Calculated properties

Within PBEsol, MnFe<sub>3</sub>Ga<sub>4</sub> (P4/mmm, No. 123) is found to have a lowest zone-centre optic mode frequency (negative when imaginary) of 98.54 cm-1.